| crystal | space group | case | method | remark | EA [eV] | measured |
|---|---|---|---|---|---|---|
| ordered In0.5Ga0.5S | R3m | 2D slab, number of layers: 3 | PBE+D3(BJ) | doubtful | 5.10 | - |
| (0 0 1)-oriented TiGe2O6 surface | C2 | thickness t = 11.6 Å | DFT (PBEsol) | - | 4.80 | - |
| SnSSe | P3m1 | 2D slab, 1L nanosheet | DFT-LDA | doubtful | 5.29 | - |
| (0 1 0)-oriented m-HfO2 surface | - | thickness t = 7.8 Å | DFT-LDA | - | 1.56 | HfO2 (phase not stated): electron affinity 2.7 eV |
| BN | - | 2D slab | WC | - | 1.22 | - |
| Al2PAs | R3m | (11-20) surface, 5.9 Å film | r2SCAN meta-GGA | - | 5.12 | - |
| MgZnO2 | R-3m | (11-20) surface, 7.5 Å film | HSE06@PBE | - | 3.43 | - |
| (0 1 0)-oriented ordered Hf0.5Zr0.5O2 surface | Pmmn | thickness t = 3.6 Å | HSE06@PBE | - | 1.78 | - |
| BaS | P63/mmc | (11-20) surface, 10.9 Å film | WC | - | 1.94 | BaS (cubic, Fm-3m): electron affinity 0.84 eV (800 K) |
| (0 1 0)-oriented ordered Ga0.2Al0.8As surface | Cm | thickness t = 6.0 Å | r2SCAN meta-GGA | - | 4.94 | - |
| (10-10)-oriented Pb3SeTe2 surface | P-3m1 | thickness t = 15.8 Å | DFT-LDA | - | 4.29 | - |
| ordered BiSbSe0.5Te0.5S2 | - | 2D slab | PBE0@PBE | doubtful | 4.29 | - |